Computed values

Compound  Case  Functional  Remark  Elastic constant C44 [GPa]  Elastic constant C55 [GPa]  Elastic constant C66 [GPa]
polar o-HfO2 co-doped on the cation sublattice with Y (12.5%) and W (6.25%)  stress-free, one quasi-random Hf26Y4W2O64 cell, single domain, axis 1 the long one and 3 along the polarization as counted from fluorite  hybrid DFT (HSE06)  not checked against measurements  88  69  109